DFT results

Fm-3m PbF2(111) on R-3m MgB9N(10-11)
functional: r²SCAN+rVV10
interfacial work of separation: 1.50 J/m²
smallest cross-interface atomic separation: 1.43 Å
interface dipole: -0.697 eV

I4/mmm In(110) on Fm-3m LiBr(100)
functional: r²SCAN+rVV10
smallest cross-interface atomic separation: 3.50 Å
interface dipole: 0.183 eV

orthorhombic Ca$_{4}$GeSn$_{3}$ in #25
functional: PBEsol
average volume per atom: 28.0 Å³ per atom

GaAs(111)A on top of SrIn$_{2}$P$_{2}$(0001), coincidence cell 2
functional: r²SCAN+rVV10
interfacial work of separation: 1.52 J/m²
smallest cross-interface atomic separation: 2.56 Å
interface dipole: 0.301 eV

HgF$_{2}$(110) on a Ca$_{3}$WO$_{6}$(010) substrate
functional: r²SCAN+rVV10 with HSE06 band edges
VBM of HgF$_{2}$ relative to Ca$_{3}$WO$_{6}$: -1.32 eV
CBM of HgF$_{2}$ relative to Ca$_{3}$WO$_{6}$: -3.46 eV

MgAg(110) on top of Bi$_{2}$In$_{4}$S$_{9}$(001)
functional: r²SCAN+rVV10
smallest cross-interface atomic separation: 2.41 Å
interface dipole: -0.532 eV

GaAs(110) on a Na$_{2}$PtO$_{2}$(001) substrate
functional: r²SCAN+rVV10 with HSE06 band edges
VBM of GaAs relative to Na$_{2}$PtO$_{2}$: -0.372 eV
CBM of GaAs relative to Na$_{2}$PtO$_{2}$: -2.25 eV

AuOs in contact with a-SiO$_{2}$
functional: r²SCAN with HSE06 band edges
remark: a learned potential made the glass; doubtful
p-type barrier height: 4.68 eV

PdIn contact to ZnS(001)
functional: r²SCAN with HSE06 band edges
remark: this method failed a lab check: a barrier's change between two contacts on one III–V crystal; this method failed a lab check: a barrier's change between two nitrides or other such compounds on Si or Ge
n-type barrier height: 1.48 eV
p-type barrier height: 1.88 eV

RhSi contact to InAs(110)
functional: r²SCAN
interfacial energy: 1.21 J/m²

Al(100) deposited on orthorhombic SrZrO$_{3}$(010), coincidence cell 3
functional: r²SCAN+rVV10 with HSE06 band edges
remark: this method failed a lab check: a barrier's change between two metals on one substrate
n-type barrier height: 1.03 eV
p-type barrier height: 4.27 eV

cubic CdSe(110) on top of CuCrO$_{2}$(1$\bar{1}$02), coincidence cell 2
functional: r²SCAN+rVV10
interfacial work of separation: 0.884 J/m²
smallest cross-interface atomic separation: 2.43 Å
interface dipole: 0.461 eV